Calculated properties

Compound; Symmetry; System; Theory; Lowest of the three local vibrational mode energies of S (host atoms fixed) [meV]; Second-lowest of the three local vibrational mode energies of S (host atoms fixed) [meV]; Energy of the highest of the three local vibrational modes of S in a frozen host lattice [meV]
TaN (tantalum(III) nitride); No. 187; S interstitial (Sᵢ), energetically most favorable site, S dislodges N and takes its place, 6 Ta and 4 N around S, host N moved off regular sites; r2SCAN; 57; 62; 64